DFT results

compound	symmetry	system	theory	result
Co2Au3In3	P3m1	+3% uniaxial strain along [0001]	rVV10	a 3.864 Å; unit-cell edge length c 13.33 Å; calculated density 10.14 g/cc; mean NN distance 2.651 Å; smallest first-neighbour distance of gold 2.487 Å; longest center-to-vertex distance in the Au coordination polyhedron 3.128 Å
AgCuAl2	P4mm	+3% uniaxial strain along [100]	GGA-PBEsol	average volume per atom 15 Å³/atom